At the r2SCAN level, B1 Ca1 N1 Ru1 [P4/nmm, no. 129] shows a spectral reflectance R(λ) at 450 nm of 53 %, a spectral reflectance R(λ) at 550 nm of 48 %, a spectral reflectance R(λ) at 633 nm of 59 % and a spectral reflectance R(λ) at 650 nm of 60 %.

At the r2SCAN level, the barium zirconium nitride Ba₅Zr₂N₆ [P-1, no. 2] shows a B/G ratio of 2.25, a compressional wave velocity of 4.14 km s⁻¹, a shear sound velocity of 2.19 km s⁻¹, a mean sound speed of 2.44 km s⁻¹, a T_Debye of 260 K and a minimum lattice thermal conductivity κ_min of 0.61 W/(m K).

At the r2SCAN level, B3 Ge1 [Imma, no. 74] shows a d_NN(B–B) of 1.74 Å and a Ge–B nearest-neighbor distance of 2.02 Å.

At the r2SCAN level, Mg₂PtZn₃ intermetallic [R-3m, no. 166] shows an interband ε_2 at 3 eV of 11 and an interband ε_2 at 5 eV of 5.6.